First-principles data

rev-vdW-DF2 predicts that Ni(CO)₄ adsorbed on Ni-terminated δ-Ni₂Si(100) (axes b < a < c) precovered with 3.8 Cl per nm² (surface cell area 1.05 nm²) (remark: the layer rearranges into a higher form than its reference, and a lower one may exist; it may split as it lands) has a shortest Ni_ads–Ni_surf distance of 2.50 Å, a d_min(C–Ni), adsorbate C to surface Ni of 1.82 Å, a longest Ni-C bond length in the adsorbate of 2.09 Å and a longest C-O bond length in the adsorbate of 1.17 Å.